amorphous InZnO_x (In/Zn = 1/2), O atom (bonded to 2 In and 2 Zn; 3.33 Å from the defect) at an O vacancy holding one H (charge -1; as H on metal; the missing O was bonded to 5 Zn; nearest metals Zn at 1.8 Å, Zn at 1.9 Å, Zn at 2.1 Å, Zn at 2.2 Å and Zn at 2.3 Å) by HSE06 on r²SCAN geometries (remark: such values missed their lab check; a learned potential made the glass; it may ionize in a larger cell; metals trap two of the electrons, and in HSE06 such forms are almost never as stable as charge +1) => electric quadrupole coupling constant C_Q of the O-17 nucleus 0.92 MHz
subsurface P interstitial at the Si-terminated IrSi(011) surface, axes b < a < c, 1.3 P atoms/nm², most stable site 2.15 to 4.3 Å deep by RPBE on rescaled rev-vdW-DF2 geometries (remark: the same calculation in rev-vdW-DF2 missed its lab check on pure metals; a whole plane shifted sideways, so it may depend on the slab's size) => reaction energy ΔE for PH3(g) → absorbed P + 3/2 H2(g) (ΔE < 0 exothermic) 2.19 eV, energy referenced to phosphorus adsorbed on the surface 2.66 eV
diamond C(111):H surface (one H per top-layer C), band of the symmetric C-H stretch of CH3 bonded to N (6 modes per cell) at the reacting site after the step C-H* + Hf(NMe2)4 → C-Hf(NMe2)3* + HNMe2, 0.9 nm² cell by DFT (PBEsol) (remark: not checked against measurements; the product may have lower forms; rough, from few k-points) => IIR per cell (in-plane, x + y) 900 km/mol
monoclinic HfO2 [#14], pair made of Al replacing Hf and the Li interstitial (Al_Hf–Li_i), charge +1, spin 1/2, about C1 symmetry, nucleus: O with 3 Hf at 2.05 to 2.12 Å, 4.93 Å from the atom with the most spin by DD-PBE0 on HSE06 geometries => ¹⁷O isotropic hyperfine coupling constant -2.63 MHz, A_dip(¹⁷O) (A∥ = A_iso + 2A_dip) -2.45 MHz, N↑ − N↓ in the atom's Voronoi cell 0.013 electrons
amorphous InGaO_x (In/Ga = 1/1), Ga atom (bonded to 4 O at 1.85 to 1.89 Å), defect-free, quenched sample 6 by r²SCAN with semicore states (remark: such values missed their lab check; a learned potential made the glass) => gallium-71 quadrupolar coupling C_Q -7.2 MHz
P21/c monoclinic HfO2 with cation-site Y (6.25%) and anion-site H (3.12%), stress-free, one quasi-random Hf30Y2O62H2 cell by HSE06 hybrid DFT (remark: not checked against measurements) => direction-averaged optical permittivity 4.24
Zr at the Mo(110)/β-Si3N4(0001) coincidence interface, one solute atom per 1.05 nm², matched at 15:2 surface cells, rotated by 19.5°, Si3N4 strained by 3.6% and 1.5% by r2SCAN meta-GGA (remark: this method missed its lab check; an idealized interface, with no sites tried inside the Si3N4; the fracture surfaces are metastable) => Rice-Wang ΔW_sep per solute, solute retained on the cleaved Mo surface (< 0 embrittling) 0.53 eV, solute-induced change in work of separation, with the solute on the Mo side after fracture 0.08 J/m²
clean RuO2(110) surface, ordered monolayer of the amine C8H19N (R-NH2 → RNH2*, R = octyl), 5.1 molecules per nm², 2 per cell by BEEF-vdW on rev-vdW-DF2 geometries (remark: this kind of calculation missed its lab check; r2SCAN+rVV10's magnetism here may be an artefact; such changes were mostly too negative; without spin, though the layer may be magnetic) => work function shift ΔΦ on coating -2.76 eV